Crystal  Space group  Method  Remark  Energy of mixing from PtPdSi and PtPdGe in the P-62m structure [meV/atom]
hexagonal Pt3Pd3SiGe2  P-6, #174  MS2  doubtful: it includes the strain energy of another functional's geometry  7.858